DFT (r2SCAN) gives La2FeMo3C4 in C222 a mean interatomic distance between molybdenum and its 4 nearest neighbouring atoms of 2.173 Å.